First-principles data

| formula | symmetry | case | functional | E_form [eV per atom] | experiment |
|---|---|---|---|---|---|
| BiAsO4 | #11 | - | PBE | -1.29 | BiAsO4 (phase not stated): formation enthalpy = -795.21 kJ/mol (298.15 K) |
| LuFe4Ge2 | #58 | - | PBE | -0.31 | - |
| CoNiSi | #189 | - | PBE | -0.45 | - |
| RbMnCrTe2 | #119 | - | r²SCAN+rVV10 | -0.75 | - |
| spinel LiTi2O4 | - | - | r2SCAN | -3.10 | - |
| NiFeO(AsO4) | #2 | - | r²SCAN+U | -1.52 | - |
| CsBa2GdSe4 | #63 | - | r²SCAN+rVV10 | -2.07 | - |
| CsMnAu5Zn2 | #1 | - | r2SCAN | -0.25 | - |
| HSBr | #4 | - | r²SCAN+D4 | -0.06 | - |
| ZrIrSn | #190 | - | PBE | -0.74 | - |
| Cu2TeCl6 | #148 | - | r²SCAN+rVV10 | -0.70 | - |
| K5Ti3O8 | #2 | - | r²SCAN+rVV10 | -2.57 | - |
| EuYb2P2 | P-3m1 | - | r2SCAN | -1.33 | - |
| RbZnGaF6 | Imma | no spin | r²SCAN+U | -2.90 | - |
| face-centered cubic Sr | - | ISPIN = 1 | HSE06 | 0.00 | - |
| RbLu2AuO4 | #164 | - | HSE06 | -2.51 | - |
| NaYHf2O6 | #44 | - | r2SCAN | -3.50 | - |
| Rb2ThO2Cl2 | I4/mmm | - | HSE06 | -2.65 | - |
| CeCo5P3 | #63 | - | r2SCAN | -0.72 | - |
| SrNi4Sn2 | #140 | - | r²SCAN+rVV10 | -0.30 | - |
| CrZrF6 | #139 | - | r2SCAN | -3.51 | - |
| Rb3LuAs2O6 | #164 | - | HSE06 | -2.03 | - |
| Te4O11F2 | #5 | - | r2SCAN | -1.06 | - |
| Si2O4N | #8 | - | r2SCAN | -2.58 | - |